Computed values

## TiSiC2 in #156
PBE results
hole mass (harmonic mean over directions): 0.383 m_e

## anatase-type tin dioxide
PET-OMAD-S (machine-learned potential) results
shear modulus (Hill average): 44.68 GPa
Young's modulus (Hill average): 122.0 GPa
elastic constant C11: 286.8 GPa
elastic constant C12: 72.43 GPa
elastic constant C13: 113.8 GPa
elastic constant C33: 195.1 GPa
experimental value: SnO2 (P42/mnm): shear modulus = 101.7 GPa, Young's modulus = 230 GPa (typical, dense ceramic)